First-principles data

Task: estimate the PET-OMAD-S (machine-learned potential) result for Ti6InBi (space group No. 200).
Answer: cell volume per atom 17.6 Å³/atom

Task: estimate the LAK result for Cd2Sn2SSe3 (space group No. 156).
Answer: cell volume per atom 33.6 Å³/atom